Task: estimate the r²SCAN+rVV10//rev-vdW-DF2 result for the reaction CH2CHC(O)CHCC* → CHCHC(O)CHCC* + H* on Rh(211) (remark: the same calculation in rev-vdW-DF2 missed its lab check; the slab's lower magnetic state isn't used).
Answer: activation energy from the adsorbed reactant 0.51 eV

Q: What does optB88-vdW//rev-vdW-DF2 give for the dissociation step *CHNH2 → *NH2 + *CH on the (111) facet of Ni (remark: the same calculation in rev-vdW-DF2 missed its lab check)?
A: The activation energy from the adsorbed reactant is 0.81 eV.